Computed values

Formula & Case & Functional & Remark & Areal density of contacts from the film's Hf to the electrode's Ir [per nm²] & Shortest length of contacts from the film's Hf to the electrode's Ir [Å] & Mean length of contacts from the film's Hf to the electrode's Ir [Å] & Areal density of contacts from the film's Zr to the electrode's Ir [per nm²] & Shortest length of contacts from the film's Zr to the electrode's Ir [Å] & Mean length of contacts from the film's Zr to the electrode's Ir [Å] \\
\hline
a shorted capacitor of polar (Pca21) Hf0.5Zr0.5O2 (111) between Ir(111) electrodes & 6 cation planes thick, ordered alloy, fcc Ir strained to fit the film, abrupt single-domain model, polarization counted from cubic fluorite, with 1/2 O removed and 1/2 N added for each outermost cation at its top interface, polarized away from the top interface, at the interface that the polarization points away from & r2SCAN+rVV10 & not checked against measurements & 13.3 & 2.84 & 3.28 & 13.3 & 2.97 & 3.33 \\